formula & symmetry & system & experiment & theory & remark & result \\
\hline
Sr$_{4}$CoAg$_{3}$ & R-3m & - & - & r²SCAN+rVV10 & not the ground state & DOS within ~0.2 eV of E$_{F}$ 0.822 states/eV per atom; electron spin polarization in an energy window around E$_{F}$ -10.28 %; maximum spin magnetic moment on a single atom 1.962 μB \\
InGa$_{2}$Al$_{2}$P$_{5}$ & Imm2 & - & - & SevenNet-l3i5 (machine-learned potential) & - & average volume per atom 21.9 Å3/atom \\
ScCrW$_{4}$ & Cm & at a pressure of 6 GPa & - & r²SCAN+rVV10 & - & DOS within ~0.2 eV of E$_{F}$ 0.657 states/eV per atom \\
MoCd$_{6}$ & Fm-3m & - & - & GGA-PBEsol & - & v$_{L}$ (polycrystal) 4.005 km s⁻¹; transverse acoustic velocity v$_{T}$ in polycrystalline form 2.143 km s⁻¹; Debye temperature derived from elastic moduli 258.6 K \\
Hf$_{3}$TiC$_{2}$Se$_{2}$ & P-3m1 & - & - & SevenNet-l3i5 (machine-learned potential) & - & stiffness matrix element C44 81.03 GPa; VRH Poisson's ratio 0.288; v$_{L}$ (polycrystal) 5.138 km s⁻¹; transverse acoustic velocity v$_{T}$ in polycrystalline form 2.804 km s⁻¹; Debye temperature derived from elastic moduli 373.5 K \\
C$_{7}$H$_{5}$NO$_{5}$ & P-1 & +1.6% biaxial strain in (100), no Poisson relaxation & - & r²SCAN+rVV10 & - & hole effective mass (harmonic mean over directions) 3.065 m0; energy relative to the unstrained structure 0.667 meV atom⁻¹; mean in-plane normal stress in the tension-positive convention 0.662 GPa \\
CrCo4Ga3 & P4/mmm & at 12 GPa & CoCr0.25Ga0.75 (alloy) at ambient pressure: saturation moment per atom = 0.35 μB (0 K, quenched, bulk magnetic measurements) & GGA-PBEsol & - & net spin moment 0.42 μ_B/atom \\
Sb4Ta2O11 & P-1 & +3% biaxial strain in the (001) plane, other dimensions held & - & r²SCAN & - & mean nearest-neighbour distance 1.961 angstrom; shortest bond length from Sb to its first coordination sphere 1.975 angstrom \\
Ba$_{2}$ZnAsBi & P2$_{1}$/m & - & - & B1WC & - & calculated electronic band gap 0.94 eV \\
AuRhGeS$_{4}$ & Imma & -2.25% biaxial strain in (100), no Poisson relaxation & - & DFT-LDA & - & calculated smallest direct gap 0.801 eV \\
Cd3SbCl3 & Pm & - & - & r²SCAN+D4 & - & CBM effective mass 0.23 m0 \\
TaPd6Ni2 & C2/m & - & - & GGA-PBEsol & - & DOS within ~0.2 eV of E$_{F}$ 0.918 states/eV per atom \\